{"compound": "strontium sulfide (SrS)", "system": "thin film exposing the (001) face, roughly 9 Å in thickness, outermost Sr sites occupied by Ba", "method": "DFT (LDA)", "ionization energy [eV]": 3.8}
{"compound": "BP", "space_group": "P63/mmc", "system": "sheet, 1 layer", "method": "DFT-r2SCAN", "ionization energy [eV]": 5.3}
{"compound": "AlInN2 (11-20) surface", "space_group": "P3m1, no. 156", "system": "film thickness 6.6 Å", "method": "PBEsol+D3", "ionization energy [eV]": 5.4}
{"compound": "1T-hafnium diselenide", "space_group": "P-3m1, no. 164", "system": "2D sheet, thickness of 2 layers", "method": "PBE+D3(BJ)", "ionization energy [eV]": 5.4}
{"compound": "AlGaPAs (11-20) surface", "space_group": "P3m1, no. 156", "system": "film thickness 3.9 Å", "method": "HSE06@PBE", "ionization energy [eV]": 6.1}
{"compound": "sodium thioarsenate (Na3AsS4)", "space_group": "I-43m, no. 217", "system": "(001) surface, film thickness 7.0 Å", "method": "DFT (LDA)", "ionization energy [eV]": 6.2}
{"compound": "AlGa3InP5 (11-20) surface", "space_group": "R3m, no. 160", "system": "film thickness 7.8 Å", "method": "DFT-PBEsol", "ionization energy [eV]": 5.4}
{"compound": "PbMgO2 (100) surface", "space_group": "P4/nmm, no. 129", "system": "film thickness 6.4 Å", "method": "vdW-DF-cx", "ionization energy [eV]": 5.6}
{"compound": "zinc-blende gallium phosphide (110) surface", "system": "film thickness 5.8 Å", "measured": "ionisation energy = 5.98 eV (single crystal, (110) face, 1x1 surface)", "method": "PBEsol+D3(BJ)", "ionization energy [eV]": 5.4}
{"compound": "KCsBr2 (11-20) surface", "space_group": "R-3m, no. 166", "system": "film thickness 9.9 Å", "method": "DFT-PBEsol", "ionization energy [eV]": 5.5}
{"compound": "GaIn2P2As (010) surface", "space_group": "Imm2, no. 44", "system": "film thickness 6.1 Å", "method": "DFT-PBE", "ionization energy [eV]": 4.9}
{"compound": "MgCdS2", "space_group": "P4/mmm", "system": "(110) surface, 10.6 Å film", "method": "DFT-PBEsol", "ionization energy [eV]": 4.9}
{"compound": "GaSc2N3 (100) surface", "space_group": "Cmc21, no. 36", "system": "film thickness 5.4 Å", "method": "DFT-r2SCAN", "ionization energy [eV]": 3.3}
{"compound": "zinc chloride (ZnCl2)", "space_group": "R-3m, no. 166", "system": "2D sheet, thickness of 4 layers", "method": "DFT (LDA)", "ionization energy [eV]": 8.0}
{"compound": "AlIn2P3 (11-20) surface", "space_group": "P3m1, no. 156", "system": "film thickness 8.2 Å", "method": "PBEsol+D3", "ionization energy [eV]": 5.4}
{"compound": "Al4GaP4As (11-20) surface", "space_group": "R3m, no. 160", "system": "film thickness 3.9 Å", "method": "DFT-HSE06", "ionization energy [eV]": 6.4}